DFT results

crystal  symmetry  theory  result
ZrNi6Pt2  Immm  r2SCAN  avg. distance from Ni to its 12 NNs 2.615 Å
NiCo2Ru3WTi  I2_12_12_1, #24  r2SCAN  avg. distance from Ni to its 12 NNs 2.630 Å
Fe2PtCo4Ni2  C2/m  PBEsol  avg. distance from Ni to its 12 NNs 2.491 Å; avg. distance from Co to its 12 NNs 2.505 Å
InNiCu2  Cmcm, #63  r2SCAN  avg. distance from Ni to its 12 NNs 2.656 Å
Pt2NiRh21  Immm, #71  r2SCAN  avg. distance from Ni to its 12 NNs 2.658 Å
NiCu3Co6Ru6  Fmm2, #42  PBEsol  avg. distance from Ni to its 12 NNs 2.542 Å
NiCoRu6W8  Cmmm, #65  r2SCAN  avg. distance from Ni to its 12 NNs 2.718 Å
SnInPd3Ni3  Pm, #6  r2SCAN  avg. distance from Ni to its 12 NNs 2.724 Å; avg. distance from Pd to its 12 NNs 2.736 Å